First-principles data

## beta-Si<sub>3</sub>N<sub>4</sub>, substitutional iridium impurity at the silicon site
r²SCAN results
remark: the spin is unsure
unpaired electrons (charge +2): 1
unpaired electrons (charge +1): 0.0
unpaired electrons (charge 0): 1
unpaired electrons (charge -3): 2
unpaired electrons (charge -4): 1
unpaired electrons (charge -5): 0.0

## monoclinic HfO2 (P21/c), Re on Hf's site, net spin 2 μB at charge -1 and 3 μB at charge -2
HISS results
remark: a lower electronic state was found; one charge is never the lowest (negative U); the spin is unsure; the carrier changes its orbital on the way; one vibration describes it poorly; the host also self-traps holes; from an extrapolated curve; such barriers missed their lab check, and real ones can be far lower
Marcus capture barrier (hole capture at charge -2): 0.81 eV

## amorphous Al2O3 with 7.2 OH per nm², reaction O-H* + Mo(NMe2)4 → O-Mo(NMe2)3* + HNMe2 (Mo(NMe2)4 = tetrakis(dimethylamido)molybdenum) at a full inhibitor layer of acetylacetone (enol) (bound by Hacac + OH* → C5H7O2* + H2O; 3.6 per nm²), less one molecule per cell,, 1.11 nm² cell, gas at 10 Pa
transition-state theory on HSE06-D3(BJ)//r2SCAN+rVV10 results
remark: not checked against measurements; one patch of a glass that a learned potential made; the slab has a lower form; with estimated vibrations
Arrhenius activation energy of the reaction from the adsorbed state (250 °C): 2.05 eV
log10 of the rate constant of the reaction from the adsorbed state in s⁻¹ (250 °C): -10.3
log10 of the reverse rate constant in s⁻¹ (250 °C): 9.8
log10 of the reaction probability per collision (250 °C): -22.4

## Mo adatom at a close-packed step on Mo(110) with Ag at alternate step-edge sites
r2SCAN+rVV10 results
remark: the adatom is metastable, as it's lower once it enters or rearranges the surface; the slab's magnetism may be an artefact; the added element's arrangement is assumed
energy at the step's foot relative to the terrace: -0.684 eV

## amorphous phase of InGaZnO<sub>4</sub> (3 K/ps quench), Ga atom (bonded to 4 O; 3.48 Å from the defect) at an O vacancy holding one H (charge -1; as H on metal; the missing O was bonded to 3 Ga; nearest metals Ga at 1.9 Å, Ga at 2.4 Å, Ga at 2.5 Å, Ga at 2.7 Å and Zn at 3.4 Å)
r²SCAN results
remark: such values missed their lab check; a learned potential made the glass; it may ionize in a larger cell; metals trap two of the electrons, and in HSE06 such forms are almost never as stable as charge +1
quadrupole coupling C_Q of ⁷¹Ga: 20.6 MHz
field-gradient asymmetry η: 0.52

## supported Rh_3 cluster on a single layer of MoS<sub>2</sub>, lowest heaped or upright form
r2SCAN+rVV10 results
shortest Rh-Rh distance within the cluster: 2.50 Å
shortest distance to a surface S atom: 2.15 Å
net Bader charge on the cluster: 0.41 e
net Hirshfeld spin moment on the cluster: 2.6 μB
adhesion energy against the free cluster frozen in this shape (positive if bound): 4.60 eV

## Cu<sub>2</sub>O(100) with 5.6×10¹⁴ cm⁻² bridging OH (copper native oxide model), reaction WCl5 → WCl4* + Cl* (with one of the surface's O pulled off it and onto the W, so that the unit has no bond to the surface), 1.43 nm² cell
rev-vdW-DF2//r2SCAN+rVV10 results
remark: not checked against measurements; other bonds change too
reaction energy (from the separated reactants to the adsorbed products): -1.98 eV

## gaseous SiBr
ωB97M-V//PBE0-D3(BJ) results
ground-state spin multiplicity: 2

## V_O near the interfaces of a HfO<sub>2</sub>/SiO<sub>2</sub> bilayer on Si(001), 2.6 Å into the amorphous SiO2 from interface 3, the second interface of SiO2 with HfO2, at a site bonded to 1 Hf + 1 Si
r²SCAN results
remark: one site in one model; the same calculation in HSE06 missed its lab check
effective correlation energy U (charge +1): 0.20 eV

## loss of one Cl atom from adsorbed SiH<sub>2</sub>Cl<sub>2</sub> to the surface, forming SiH<sub>2</sub>Cl* and Cl*, on Si-terminated TiSi<sub>2</sub> (C54) (111)
RPBE//rev-vdW-DF2 results
remark: only an estimate, as no saddle converged
energy of the transition state relative to the gas-phase reactant: 0.47 eV

## reaction CO* → C* + O* on Rh(111) precovered with 4.0 CHC per nm², 1.01 nm² cell
r2SCAN+rVV10//rev-vdW-DF2 results
remark: the same calculation in rev-vdW-DF2 missed its lab check on clean surfaces' barriers; the barrier may be too high, as the path starts above the reactants' lowest state; the surface itself rearranges; the layer rearranges into a higher form than its reference, and a lower one may exist; the slab's lower magnetic state isn't used
energy of the transition state relative to the gas-phase reactant: 1.23 eV
energy of the transition state less that on the clean surface, both relative to the gas: 0.70 eV

## C14 Laves phase LuOs<sub>2</sub>, r2SCAN structure
r2SCAN + Boltzmann transport with a constant mean free path results
remark: not checked against measurements
transverse orbital magnetoresistance Δρ/ρ (averaged over three axes, with field times mean free path at 100 T nm): 1.8 %
transverse orbital magnetoresistance Δρ/ρ (averaged over three axes, with field times mean free path at 1000 T nm): 46 %
longitudinal orbital magnetoresistance Δρ/ρ (averaged over three axes, with field times mean free path at 100 T nm): 0.71 %
longitudinal orbital magnetoresistance Δρ/ρ (averaged over three axes, with field times mean free path at 1000 T nm): 15 %